| Crystal | Case | Method | Remark | net growth per cycle (GPC) of W at 100 °C [atoms/nm²] | net growth per cycle (GPC) of W at 200 °C [atoms/nm²] |
|---|---|---|---|---|---|
| W thermal ALD on W(110) with W(CH3)6 as the precursor and N2H4 as the co-reactant | doses: 10 Pa for 2 s then 100 Pa for 10 s, with 5 s purges | a mean-field microkinetic model on rev-vdW-DF2 (worse than guessing on published processes) | this model missed its lab check; the model has no sink for the precursor's carbon, so any that stays limits growth; saturation is unsure, as dense layers rebuild the surface; no growth of W, with solid C favoured; that may be false, as this functional puts deposition too far uphill | 0.00 | 0.00 |